Computed values

At the rev-vdW-DF2 level, MoO2F2* + AlH2* → AlH2F* + MoO2F* on Mo(110) (remark: this method missed its lab check; a lower path, on which other bonds change too, may exist) shows a ΔE‡ from the separately adsorbed reactants of 0.51 eV.
At the RPBE//rev-vdW-DF2 level, c-[C(CHCH)CHCHCHCHCH]* + O* → c-[C(CHC)CHCHCHCHCH]* + OH* on Ru(10-15) shows a ΔE‡ from the separately adsorbed reactants of 1.37 eV.